Computed values

SrTmAgSe3 (P21/m)
functional: r2SCAN+rVV10
mean Bader atomic volume of silver: 19.2 Å³
mean Bader atomic volume of strontium: 19.4 Å³
mean Bader atomic volume of thulium: 14.9 Å³
mean Bader atomic volume of selenium: 32.8 Å³

ScZnGa2 (Cmcm, #63)
functional: DFT-r2SCAN
mean Bader atomic volume of scandium: 12.2 Å³
mean Bader atomic volume of zinc: 16.5 Å³
mean Bader atomic volume of gallium: 19.8 Å³

NaHf2Te4 (P2/m, #10)
functional: r2SCAN+rVV10
mean Bader atomic volume of sodium: 9.7 Å³
mean Bader atomic volume of hafnium: 15.2 Å³
mean Bader atomic volume of tellurium: 43.0 Å³

In2(N2H6)F8·2H2O (P-1, #2)
functional: r2SCAN+rVV10
mean Bader atomic volume of nitrogen: 11.7 Å³
mean Bader atomic volume of hydrogen: 1.7 Å³
mean Bader atomic volume of indium: 10.7 Å³
mean Bader atomic volume of oxygen: 16.4 Å³
mean Bader atomic volume of fluorine: 15.2 Å³

RbLiSnTe2 (C2/m, #12)
functional: r2SCAN+rVV10
mean Bader atomic volume of rubidium: 30.7 Å³
mean Bader atomic volume of lithium: 3.9 Å³
mean Bader atomic volume of tin: 32.1 Å³
mean Bader atomic volume of tellurium: 52.0 Å³

Ba2Pt4ZnGa3 (P-4m2)
functional: DFT-r2SCAN
mean Bader atomic volume of barium: 23.9 Å³
mean Bader atomic volume of platinum: 25.5 Å³
mean Bader atomic volume of zinc: 14.5 Å³
mean Bader atomic volume of gallium: 15.0 Å³

ScHfCu6 (Pmm2)
functional: DFT-r2SCAN
mean Bader atomic volume of scandium: 10.2 Å³
mean Bader atomic volume of hafnium: 13.3 Å³
mean Bader atomic volume of copper: 14.6 Å³

MnFe2 (I4/mmm, #139)
functional: DFT-r2SCAN
mean Bader atomic volume of manganese: 11.9 Å³
mean Bader atomic volume of iron: 12.4 Å³